{"formula": "Nb2O5 (amorphous)", "case": "reaction Nb-O + NH3 → Nb-NH2 + H-O of one molecule with one Nb-O bond, with the unreacted molecule adjacent to a single typical 2.01 Å bond, target Nb 5-fold coordinated by O, leaving O 3-fold by Nb at 105° and 124° to the bond", "xc": "r2SCAN+rVV10", "remark": "a learned potential made the glass; other bonds change too", "partial charge of the attacked niobium from Bader analysis [e]": 2.75, "q_Bader(leaving O) [e]": -1.20, "atoms-in-molecules (AIM) net charge of the molecule's nitrogen [e]": -1.26, "net Bader charge on the transferring H [e]": 0.45}